Simulation summary

With PBEsol+SOC, we obtain for SrMnAs (space group P4/nmm) (under an applied pressure of 4.5 GPa) a density of electronic states g(E) within roughly 0.2 eV on either side of the Fermi level of 0.459 states/eV per atom, a largest atomic spin magnetic moment of 1.893 μB and a maximum on-site orbital magnetic moment (absolute value) of 0.024 μB.
Calculations on LaPd3Ge (space group Imma) with r²SCAN+rVV10 yield a density of electronic states g(E) within roughly 0.2 eV on either side of the Fermi level of 0.496 states/eV per atom.
Calculations on TiMnCo6 (space group P4/mmm) with PBEsol+SOC yield a density of electronic states g(E) within roughly 0.2 eV on either side of the Fermi level of 1.206 states/eV per atom, a largest atomic spin magnetic moment of 1.609 μB and a maximum on-site orbital magnetic moment (absolute value) of 0.017 μB.
With LDA, we obtain for YFeB (space group P4/nmm) ((001)-plane biaxial strain: +3%, cell clamped out of plane) a density of electronic states g(E) within roughly 0.2 eV on either side of the Fermi level of 1.023 states/eV per atom, a largest atomic spin magnetic moment of 0.000 μB, an E(ε) − E(0) of 13.90 meV atom⁻¹ and a mean in-plane stress σ_∥ (positive = tensile) of 5.305 GPa.
Calculations on LaAlO (space group P4/nmm) with GGA-PBEsol yield a density of electronic states g(E) within roughly 0.2 eV on either side of the Fermi level of 0.552 states/eV per atom.
With r²SCAN, we obtain for WSb4 (space group C2/c) a density of electronic states g(E) within roughly 0.2 eV on either side of the Fermi level of 0.303 states/eV per atom.
Calculations on C15 ZrCo2 (space group Fd-3m) (+1.5% biaxial strain in the (001) plane) with r²SCAN yield a density of electronic states g(E) within roughly 0.2 eV on either side of the Fermi level of 1.245 states/eV per atom, an E(ε) − E(0) of 5.756 meV atom⁻¹ and a mean in-plane stress σ_∥ (positive = tensile) of 4.384 GPa.
With r²SCAN, we obtain for CaPdNi (space group Imma) a density of electronic states g(E) within roughly 0.2 eV on either side of the Fermi level of 0.686 states/eV per atom.
With r²SCAN, we obtain for CrTi3P4 (space group P2/m) (remark: not the ground state) a density of electronic states g(E) within roughly 0.2 eV on either side of the Fermi level of 0.543 states/eV per atom, a spin polarisation in the vicinity of the Fermi level of 2.46 % and a largest atomic spin magnetic moment of 2.698 μB.
Calculations on AgCuBi (space group I4/mmm) with HSEsol yield a density of electronic states g(E) within roughly 0.2 eV on either side of the Fermi level of 0.364 states/eV per atom.
Calculations on Cr4BC (space group I422) with LDA yield a density of electronic states g(E) within roughly 0.2 eV on either side of the Fermi level of 0.866 states/eV per atom.
Calculations on HfGaB4 (space group Immm) with LDA (VWN) yield a density of electronic states g(E) within roughly 0.2 eV on either side of the Fermi level of 0.193 states/eV per atom.
Calculations on orthorhombic copper germanate (space group Pmma) (shear strain of +1.5% between the [001] and [100] directions) with OFR2 (remark: doubtful: the run may have ended in a false, metastable or unconverged electronic or spin state) yield a density of electronic states g(E) within roughly 0.2 eV on either side of the Fermi level of 0.304 states/eV per atom, a spin polarisation in the vicinity of the Fermi level of 1.41 % and a largest atomic spin magnetic moment of 0.638 μB.
Calculations on IrRh2Fe3Pd2 (space group Fmmm) with r²SCAN yield a density of electronic states g(E) within roughly 0.2 eV on either side of the Fermi level of 0.589 states/eV per atom, a spin polarisation in the vicinity of the Fermi level of 0.71 % and a largest atomic spin magnetic moment of 3.220 μB.
With LDA, we obtain for ZrMnPd6 (space group P4/mmm) a density of electronic states g(E) within roughly 0.2 eV on either side of the Fermi level of 0.571 states/eV per atom, a spin polarisation in the vicinity of the Fermi level of 6.66 % and a largest atomic spin magnetic moment of 3.698 μB.
With r²SCAN, we obtain for Nb3Ni2 (space group P6_3/mmc) a density of electronic states g(E) within roughly 0.2 eV on either side of the Fermi level of 1.105 states/eV per atom.